First-principles data

rVV10 predicts that CoAsO4 [C2/m] (remark: without LO-TO splitting) has a highest zone-center phonon of 628 cm⁻¹.

r²SCAN predicts that Cu7Co [P2_1/m] (remark: doubtful; without LO-TO splitting) has a highest zone-center phonon of 269 cm⁻¹.

PBEsol gives Al2CuPtRu2 [P4/mmm] (remark: without LO-TO splitting) a highest zone-center phonon of 343 cm⁻¹.

MACE-MPA-0 (machine-learned potential) predicts that AgBaSbSe3 [P2_1/m] (remark: without LO-TO splitting) has a highest zone-center phonon of 172 cm⁻¹.

PBEsol predicts that NbTi2Ge6 [C222] (remark: without LO-TO splitting) has a highest zone-center phonon of 285 cm⁻¹.

PET-MAD-S 1.6+D3(BJ) (machine-learned potential) gives PtZrSi [P-62m] (remark: without LO-TO splitting) a highest zone-center phonon of 378 cm⁻¹.

PBEsol predicts that Al2CuAg3 [P4mm] (remark: without LO-TO splitting) has a highest zone-center phonon of 264 cm⁻¹.

rVV10 predicts that IrSnSe4 [C2/m] (remark: without LO-TO splitting) has a highest zone-center phonon of 199 cm⁻¹.

PET-OMAD-S (machine-learned potential) predicts that TiW2HfO8 [Imm2] (remark: without LO-TO splitting) has a highest zone-center phonon of 776 cm⁻¹.

MACE-MPA-0 (machine-learned potential) gives ScAsTe [Pnma] (remark: without LO-TO splitting) a highest zone-center phonon of 200 cm⁻¹.

PET-OMAD-S (machine-learned potential) predicts that Cu3Ag2 [I4/mmm] (remark: without LO-TO splitting) has a highest zone-center phonon of 232 cm⁻¹.

PBEsol predicts that SnV7 [I4/mmm] (remark: without LO-TO splitting) has a highest zone-center phonon of 297 cm⁻¹.